At the ωB97M-V/C-PCM//B3LYP-D4 with no outer waters and a literature proton hydration energy level, [Ta(H₃SiO₄)₂(OH)₃(H₂O)] = [Ta(H₃SiO₄)₂(OH)₄]⁻ + H⁺ in aqueous solution (ligand, in any protonation state: silicate) (remark: the same calculation in ωB97M-V/SMD missed its lab check) shows a pKa value at 25 °C of 0.9. At the PBE0-D3(BJ)/SMD//B3LYP-D4 with 12 explicit outer waters level, the ionization equilibrium [Ru(C₃H₃O₄)(H₂O)₄]⁺ ⇌ H⁺ + [Ru(C₃H₂O₄)(H₂O)₄] in aqueous media (ligand, in any protonation state: malonate) (remark: the same calculation in ωB97M-V/SMD missed its lab check; the method's mean absolute error on like measurements is 2.2 log units) shows a pKa value at 25 °C of 0.8. According to LC-ωPBE-D3(BJ)/SMD//B3LYP-D4 with no outer waters and a literature proton hydration energy, As(C₂H₄NO₂)(OH)₂(aq) + H₂O = As(C₂H₄NO₂)(OH)₃⁻ + H⁺ (ligand, in any protonation state: glycinate) (remark: the same calculation in ωB97M-V/SMD missed its lab check; the method's mean absolute error on like measurements is 4.1 log units) has a pKa value at 25 °C of 10.5. At the r²SCAN-D4/SMD//B3LYP-D4 with no outer waters and a literature proton hydration energy level, the reaction [Sr(C₂H₇O₇P₂)(H₂O)₇]⁺ ⇌ [Sr(C₂H₆O₇P₂)(H₂O)₅] + 2 H₂O + H⁺ in aqueous solution (ligand, in any protonation state: 1-hydroxyethane-1,1-diphosphonate) (remark: the same calculation in ωB97M-V/SMD missed its lab check; the method's mean absolute error on like measurements is 4.0 log units) shows a pKa value at 25 °C of -3.5. At the ωB97M-V/C-PCM//B3LYP-D4 with no outer waters and a literature proton hydration energy level, the acid dissociation [Mn(C₆H₄O₂)(H₂O)₄] ⇌ [Mn(C₆H₄O₂)(OH)(H₂O)₂]⁻ + H₂O + H⁺ in aqueous solution (ligand, in any protonation state: catecholate) (remark: the same calculation in ωB97M-V/SMD missed its lab check) shows a pKa value at 25 °C of 12.7.